DFT results

* Sr4SbBiO (space group I4mm, no. 107): r²SCAN (remark: without LO-TO splitting) highest-frequency Γ mode without LO–TO splitting 283 cm^-1